Crystal & Symmetry & Case & Functional & Remark & Hole mass (harmonic mean over directions) [m_e] \\
\hline
Li$_4$O$_4$Ti & Cmcm, orthorhombic & uniaxial [001] strain of +0.5% & LDA & doubtful & 1.984 \\
ordered Ga$_{0.75}$Al$_{0.25}$As & Amm2, orthorhombic & external pressure of 4 GPa & GGA-PBE & - & 0.123 \\
Ba$_3$Hf$_2$O$_9$Zr & P4/mmm, tetragonal & ε = +3% along [001], all other strain components zero & LDA & doubtful & 1.232 \\
HfSiC2 & P63mc & +0.8% biaxial strain in the (0001) plane & mBJ & doubtful & 1.470 \\
Cs$_2$F$_2$GaH$_4$Li & C2/m, monoclinic & ε = +2% along [001], all other strain components zero & GGA-PBEsol & doubtful & 0.969 \\
Br$_3$Cs$_2$I$_3$Se & R3m, rhombohedral & - & GGA-PBE & - & 1.053 \\
TaNbO5 & Pm & +2% uniaxial strain along [001], other dimensions held & LDA & doubtful & 2.027 \\
MnAl2O4 spinel & Fd-3m & - & r²SCAN & doubtful & 2.379 \\